* CsRbY$_2$Se$_4$ (P$\bar{6}$m2), (11$\bar{2}$0) facet, 8.4-Å-thick slab: DFT-r2SCAN electron affinity 1.98 eV
* La$_5$PAs$_4$ (Immm), (010) facet, 9.1-Å-thick slab: DFT-HSE06 (remark: doubtful: this k-mesh is coarse for a metal) electron affinity 3.70 eV
* LiMgInO$_3$ (Imm2), (010) facet, 4.3-Å-thick slab: DFT-PBEsol electron affinity 3.36 eV
* AuGeP$_2$ (I$\bar{4}$2d), (110) facet, 7.8-Å-thick slab: DFT-PBEsol electron affinity 4.97 eV